{"formula": "GePtF6", "sg": "R-3m", "xc": "GLLB-SC", "remark": "doubtful", "hole mass (harmonic mean over directions) [m_e]": 4.833}
{"formula": "orthorhombic HfZrTi2S8", "sg": "Cmm2, orthorhombic", "case": "(001) biaxial strain, ε = +1%", "xc": "GFN1-xTB (tight binding)", "remark": "doubtful: the gap is so narrow that the bands may be inverted", "hole mass (harmonic mean over directions) [m_e]": 0.305}
{"formula": "orthorhombic Tl2ClI", "sg": "Amm2, orthorhombic", "xc": "rev-vdW-DF2", "hole mass (harmonic mean over directions) [m_e]": 0.357}
{"formula": "orthorhombic BaSrZrTiO6", "sg": "Pmmm, orthorhombic", "case": "under 2 GPa", "xc": "PBE", "hole mass (harmonic mean over directions) [m_e]": 1.278}
{"formula": "monoclinic RbMg4ScAs4", "sg": "P2/m, monoclinic", "xc": "PBEsol", "hole mass (harmonic mean over directions) [m_e]": 0.204, "shear modulus (Hill average) [GPa]": 33.36, "Young's modulus (Hill average) [GPa]": 82.24}
{"formula": "WMo3S4Se4", "sg": "Pm", "case": "-2% biaxial strain in the (001) plane", "xc": "PBE", "hole mass (harmonic mean over directions) [m_e]": 1.064}
{"formula": "Tl2As2SnS6", "sg": "P-3", "case": "-2.4% biaxial strain in the (0001) plane", "xc": "LDA", "hole mass (harmonic mean over directions) [m_e]": 0.757}
{"formula": "MgCd2Zn3O6", "sg": "C222", "xc": "PBE", "hole mass (harmonic mean over directions) [m_e]": 0.366}